crystal  functional  remark  energy of the segregated solute minus that at its most stable site in bulk Mo [eV]
F diffusion along the Σ3 (110) twist grain boundary in bcc Mo  RPBE  the same calculation in r2SCAN missed its lab check  -0.69